compound; space group; case; method; remark; result; observed
copper; Fm-3m; cleavage along a (111) plane doped with Sb at Cu sites, Sb areal density 4.52 nm⁻², i.e. 1 per 4 in-plane primitive cells, uncharged cell, interlayer spacing 2.06 Å at the cut; DFT-r2SCAN; not checked against measurements; relaxed work of separation (both faces together) 1.627 J/m²; -
amorphous TiO2 film surface with an areal OH density of 4.1/nm²; -; reaction O-H* + Ru(EtCp)(dmpd) → O-Ru(EtCp)* + Hdmpd (Ru(EtCp)(dmpd) = (2,4-dimethylpentadienyl)(ethylcyclopentadienyl)ruthenium), cell footprint 1.46 nm²; optB88-vdW//r²SCAN+rVV10; "r2SCAN+rVV10 missed its lab check on barriers; a lower path may exist; one patch of a glass that a learned potential made"; "activation barrier (from the adsorbed state) 0.75 eV; transition-state energy (relative to the separated reactants) -0.92 eV"; -
rs-AlN with 20.8 cation% Sc; -; cell and ions relaxed to zero stress, single Al38Sc10N48 SQS cell; r²SCAN+rVV10; -; lattice constant a 4.148 Å; -
amorphous 1:2:1 indium-gallium-zinc oxide; -; "In atom (neighbours O at 2.02, 2.05, 2.23, 2.29, 2.33 and 2.60 Å; nearest metal Ga at 3.24 Å; 2.66 Å from the defect) at interstitial H (charge +1; as a hydroxyl; nearest metals Ga at 2.5 Å, In at 2.7 Å, Zn at 2.7 Å, In at 2.9 Å and Ga at 2.9 Å)"; LAK ΔSCF on r²SCAN geometries; "not checked against measurements; a learned potential made the glass; without the cell's charged background, about 0.2 eV higher per unit of positive charge"; core-level In 3d binding-energy shift (relative to its element's mean in the defect-free film) 0.35 eV; -
perovskite SrTiO3/CaTiO3 (110) superlattice; -; alternating 1 and 1 cation layers, zero stress, space group P42mc, pseudocubic axes with a ≤ b; DFT-PBEsol; "the same calculation in r2SCAN+rVV10 missed its lab check; the cell is polar, so this may be a frozen ferroelectric's response; omits the quantum motion that keeps real SrTiO3 non-polar"; "soft-mode frequency along a 93 cm-1; soft-mode frequency along b 93 cm-1; soft-mode frequency along c 99 cm-1; soft-mode share of the ionic permittivity along a 0.20; soft-mode share of the ionic permittivity along b 0.20; soft-mode share of the ionic permittivity along c 0.34"; -
gaseous Al2(tBu)2(NEtMe)2Cl2; -; from the crystal with space group P-421c, 4 formula units per primitive cell; rev-vdW-DF2; -; "dipole moment 3.76 D; mean Al-Cl bond length 2.153 Å; mean Al-C bond length 2.002 Å; mean Al-N bond length 1.978 Å"; -
Pt(MeCp)Me3 adsorbed on Ge(100)-(2×1), with one H on each dimer atom; -; coverage 0.78 per nm², intact; RPBE-D3//r²SCAN+rVV10; not checked against measurements; adsorption energy (negative if bound) -0.53 eV; -
CH3C(CH2)N on Mo(110); -; -; optB88-vdW//rev-vdW-DF2; the same calculation in rev-vdW-DF2 missed its lab check; formation energy (against CH4(g), NH3(g) and H2(g)) 0.73 eV; -
O loss from MoO2(NH2)⁺ to give MoO(NH2)⁺ in the gas phase; -; -; ωB97M-V//ωB97X-D3(BJ); "not checked against measurements; unsure, as CCSD(T) disagrees"; dissociation energy at 0 K 5.36 eV; -
C54-titanium disilicide; -; substitutional Sn impurity at the Ti site (Sn_Ti); RPBE; not checked against measurements; "relaxation volume 11.8 Å³; slope of the formation energy with tensile biaxial strain in the (001) plane -119 meV/%; slope of the formation energy with tensile strain under uniaxial stress along [100] -21 meV/%"; -
glassy InGaZnO4; -; "O atom (bonded to 3 In and 1 Zn; to 3 In without the defect; 2.58 Å from the defect) at an O vacancy (charge +2; the missing O was bonded to 1 In, 1 Ga and 2 Zn; nearest metals Zn at 1.9 Å, Ga at 2.1 Å, Zn at 2.5 Å, In at 3.0 Å and Ga at 3.1 Å)"; LAK on r²SCAN geometries; "such values missed their lab check; a learned potential made the glass"; quadrupole coupling C_Q of ¹⁷O 2.12 MHz; -
pristine (0001) facet of Co; -; ordered monolayer of the thiol C8H18S (R-SH → RS* + ½ H2, R = octyl), 5.44 molecules/nm², 2 per cell; rev-vdW-DF2; "not checked against measurements; uncertain by about 0.2 μB"; change in the ferromagnetic slab's spin moment on coating -0.5 μB per molecule; -
a free-standing (001) film of 6 cation layers cut from tetragonal (P42/nmc) Hf0.5Zr0.5O2; -; indexed on a 3.6 × 3.6 × 5.2 Å cell, Hf and Zr in alternate planes, at +1.5% biaxial strain, bare, held to its symmetry; LDA on r²SCAN+rVV10 geometries; not checked against measurements; energy of the equally strained crystal that it was cut from relative to the bulk monoclinic (P21/c) phase without strain 142.4 meV per cation; -
amorphous HfO2 on an amorphous InGaZnO4 substrate; -; "O atom (bonded to 2 Zn at 1.85 to 1.89 Å and 1 In at 2.01 Å; 2.8 Å from the defect's centre; 0.2 Å into the amorphous InGaZnO4 from the interface) at an O vacancy with added F (charge +1; 2.6 Å into the amorphous InGaZnO4 from the interface) in a stack"; DFT-HSE06; "one small model of the interface; includes a wider rearrangement of the stack"; intrinsic-atomic-orbital (IAO) charge of O (ground state) -1.15 e; -
the gas-phase dissociative electron attachment e⁻ + AuCl(PMe3) → Au(PMe3)⁻ (as loosely held pieces) + Cl; -; -; ωB97M-V//ωB97X-D3(BJ); not checked against measurements; thermochemical threshold energy at 0 K 3.65 eV; -
gas-phase reaction Te(NiPr2)2 → TeH(NiPr2) + iPrN=CMe2; -; -; PBE0-D3(BJ); not checked against measurements; "reaction enthalpy at 298 K 47.7 kJ/mol; reaction entropy at 298 K and 1 bar 209 J/(mol K)"; -
cubic indium oxide; -; Be interstitial defect (Be_i), in the lowest-energy configuration along its migration path; DFT-HSE06; "a rival form or path lies close; not checked against measurements"; "relaxation volume (charge +2, Fermi level at the valence band top) 11.5 Å³; relaxation volume (charge +2, Fermi level at the conduction band bottom) 23.3 Å³"; -
Si-terminated IrSi(011) slab with In substituted at one Si site 2.7 Å below the surface; -; lattice parameters b < a < c; rev-vdW-DF2; "this method missed its lab check on pure metals; reference state: a whole plane shifted sideways, so it may depend on the slab's size"; segregation energy (from the like site 4.5 Å deep, negative if this site is favored) -0.14 eV; -
interstitial H near the interface of Al2O3 on Si(001); -; 0.2 Å into the Si from interface 2, the lower (001) face of Si against Al2O3, bonded to 1 O at charge +1, bonded to 1 Si at charge -1; HISS; "one site in one model; a metastable level in HSE06; not converged with the cell's size; its depth differs with its charge; the same calculation in HSE06 missed its lab check"; transition level above valence band of Si (+1/0) 1.41 eV; -
wurtzite Al0.67Sc0.33N co-doped with Zn (4.17% of cation sites) and Ti (4.17% of cation sites); -; zero stress, single Al28Sc16Ti2Zn2N48 SQS, homogeneous polarization switching via the nonpolar h-BN-like phase; r²SCAN+rVV10; "not checked against measurements; probably an upper bound"; switching barrier 59.1 meV per formula unit; -
HF-assisted hydrolysis of the Si–O bond in the SiO2 cluster model SiF3-OSi(OH)3 in aqueous solution; -; associative pathway, 3 additional explicit waters, etchant concentration 1 mol/L; r²SCAN-D4/SMD//B3LYP-D4; this method missed its lab check; "Gibbs energy barrier at 25 °C (largest rise from the reactants or any minimum reached first, even off the path) 51.1 kJ/mol; log10 of the Eyring rate per bond in s⁻¹ (25 °C, 1 mol/L of etchant) 3.8"; -
niobium disilicide(10-10) slab; P6422; outer planes as cut: Nb/Si2/Si/Nb2 at depths of 0.0/0.7/1.3/2.1 Å; optB88-vdW//rev-vdW-DF2; not checked against measurements; work function 3.9 eV; NbSi2 (P6222): work function = 4.19 eV (298 K)
the reaction SiHCl2* → SiCl2* + H* on Si-terminated Mo3Si(110); -; -; harmonic transition-state theory on optB88-vdW//rev-vdW-DF2; the same calculation in rev-vdW-DF2 missed its lab check on barriers; "log10 of the forward rate constant in s⁻¹ (200 °C) 8.6; log10 of the forward rate constant in s⁻¹ (300 °C) 9.4; log10 of the forward rate constant in s⁻¹ (400 °C) 9.9; log10 of the backward rate constant in s⁻¹ (300 °C, per site at unit coverages) 11.5"; -
gas-phase reaction SiHMe(OEt)2 + NH3 → SiHMe(NH2)(OEt) + EtOH; -; -; PBE0-D3(BJ); -; "magnitude of the transition state's imaginary frequency 1100 cm-1; N-H distance in the transition state (breaking bond) 1.232 Å; Si-O distance in the transition state (breaking bond) 2.027 Å; O-H distance in the transition state (forming bond) 1.249 Å; Si-N distance in the transition state (forming bond) 1.858 Å"; -
polar orthorhombic (Pca21) Hf0.5Zr0.5O2 with Al on 6.25% of the cation sites and compensating vacancies on 1.56% of the O sites; -; stress-free, one quasi-random Hf15Zr15Al2O63 cell; DFT-r2SCAN; not checked against measurements; "Hill bulk modulus 195 GPa; Hill shear modulus 90 GPa"; -
EtSH adsorbed on hydroxylated hexagonal La2O3(0001), with 10.0 OH per nm²; -; associative (non-dissociative) adsorption at 0.83 nm⁻²; r²SCAN+rVV10; "one of several forms of this termination; the surface is metastable, as it has a lower form; at best metastable, as a reacted form is lower in r2SCAN+rVV10"; "net Bader charge on the adsorbate -0.03 e; vacuum level shift on adsorption -0.01 eV"; -
rhodium; Fm-3m; Rh-site Sc impurity at the 60° dislocation (b = 1/2⟨110⟩), b = 1/2⟨110⟩, ξ ∥ ⟨110⟩, (111) glide plane, defect repeated periodically every 8.0 Å along the line; DFT-PBEsol; -; "distance from Sc to its nearest atom (at the core) 2.62 Å; Löwdin charge of Sc (at the core) 0.34 e; distance of its best site from the core's centre 3.0 Å; excess Voronoi volume of its best site in the clean core 7.3 %"; -
monoclinic ZrO2(-111) hydroxylated to 4.5 bridged OH groups/nm²; -; "surface Zr atom (bonded to 6 O, and to O of the adsorbate; 1.6 Å below the adsorbate-free surface's top heavy atom; one of 2 alike) beside intact adsorbed acetylacetone (enol), adsorbed at an areal density of 0.75/nm²"; r²SCAN ΔSCF on r²SCAN+rVV10 geometries; "its lab check passed, but had no case like this; its calibration, in a metal, may not carry over; at best metastable, as a reacted form is lower; a bond of the surface opens; less sure for a transition metal in a compound"; core-level Zr 3d5/2 binding energy (from the vacuum level of the adsorbate-free surface, calibrated to one measured line) 185.87 eV; -
the gas-phase reaction BH3 + H2O → BH2(OH) + H2; -; -; ωB97M-V//PBE0-D3(BJ); -; "reaction enthalpy at 298 K -134.0 kJ/mol; Gibbs energy of reaction at 298 K and 1 bar -129 kJ/mol; Gibbs energy of reaction at 500 K and 1 bar -126 kJ/mol; Gibbs energy of reaction at 700 K and 1 bar -124 kJ/mol"; -
gas-phase reaction MgCp2(OMe2) → MgCp2 + Me2O; -; -; CCSD(T)//PBE0-D3(BJ); not checked against measurements; bond dissociation enthalpy at 298 K 21.8 kJ/mol; -
L1₁-ordered PtCu; -; (0001) single crystal, transport along [11-20], fully diffuse surface scattering (p = 0); r²SCAN + a Boltzmann size-effect model; "not checked against measurements; its bulk resistivity comes from a calculation that missed its lab check"; "square-wire resistivity at 295 K (5 nm wide) 9.91 μΩ cm; square-wire resistivity at 295 K (10 nm wide) 6.84 μΩ cm; square-wire resistivity at 295 K (20 nm wide) 5.09 μΩ cm"; -
wurtzite GaN co-doped with Mg (16.7% of cation sites) and Zr (16.7% of cation sites); -; (0001)-oriented film at -2% biaxial strain, single Ga32Mg8Zr8N48 special quasirandom structure; DFT-r2SCAN; the same calculation in r2SCAN+rVV10 missed its lab check; "optical permittivity perpendicular to c 5.66; optical permittivity along c 5.89"; -